DFT results

Compound & Space group & Case & Theory & Remark & Change in relaxed ideal work of fracture per Ta atom (energy at the new surface minus that in the bulk, negative if embrittling) [eV] & Relaxed (W$_{sep}$ − W$_{sep}$,pure)/W$_{sep}$,pure [%] \\
\hline
Rh & #225 & cleavage fracture on a (111) plane decorated with Ta_Rh substitutional defects, 4.0 Ta per nm² or 1 per 4 primitive cells of the plane, neutral cell, cut between atomic planes 2.19 Å apart & r2SCAN & this method missed its lab check; r2SCAN probably overstates the clean faces' magnetism & 0.49 & 6.9 \\